VNb2Ta4C7 in R3m, Sn_Ta center (site 3 of 4), 8.33% Sn substitution; DFT-PBEsol; density of states within about 0.4 eV of the Fermi energy: 0.359 states/eV per atom
Sn3TeSe3 in P21/m; DFT-r2SCAN; lattice parameter along the a axis: 8.952 Å; b-axis lattice constant: 4.060 Å; cell parameter along the c axis: 11.68 Å; mass per unit volume: 5.643 g/cm³; mean nearest-neighbor separation: 2.791 Å; conventional unit cell angle β: 92.22 degrees
TaCr3Ag2S8 in P2/m, v_S⁰ center (next to 2 Ag and 3 Cr), 28-atom supercell, elemental reference states; r²SCAN+rVV10 (remark: not the ground state; doubtful: it includes the strain energy of another functional's geometry); energy of formation: 2.64 eV
Ni3Cr3C2N2 in Cm; AM05 (remark: doubtful: it includes the strain energy of another functional's geometry); mixing energy relative to Cr3CN and Ni3CN in the Cmcm structure: -30.30 meV/atom
AgAu3 in P-6m2, (11-20) slab, slab thickness = 7.1 Å; DFT-PBEsol; work function Φ: 4.97 eV
ordered SnS1.6Se0.4 in P-3m1, Bi_Sn center (site 1 of 3), substitution level 1/15; r²SCAN+D3(BJ); ΔE_sub: 1.38 eV
Sn4CuCo in P4/mmm; DFT-HSE06; density of states within about 0.4 eV of the Fermi energy: 0.352 states/eV per atom
NiSrO3 in Pnma, (001) slab, slab thickness = 8.0 Å; DFT-HSE06; density of states within about 0.2 eV of the Fermi energy: 0.095 states/eV per atom; spin polarization near EF: 100 %; highest spin moment of any atom: 0.910 Bohr magnetons
Cu2HgSnSe2Te2 in Fmm2; DFT-PBEsol; calculated bandgap energy: 0.00 eV
SnCu2Ca2 in C2/c, (010) slab, slab thickness = 11.2 Å; DFT-PBEsol; density of states within about 0.4 eV of the Fermi energy: 0.448 states/eV per atom
In2SeS, neutral Se vacancy in a sheet, 32-atom cell; DFT-HSE06 (remark: doubtful); ionization potential: 6.03 eV
Ga2InRuSc4 in R-3m; WC; density of states within about 0.4 eV of the Fermi energy: 0.471 states/eV per atom